Calculated properties

crystal  case  functional  remark  segregation energy from the sixth atomic layer to the fourth atomic layer (negative if favourable) [eV]
H-covered GaN(000$\bar{1}$) surface  neutral Ca atom on Ga's site, H on 3 of every 4 surface atoms, 1.05 nm² slab cell  HSE06-D3(BJ)//r2SCAN+rVV10  r2SCAN+rVV10 missed its lab check; includes a rearrangement of the surface; may include the trapping of the dopant's carrier; the polar slab has an unscreened field  -0.61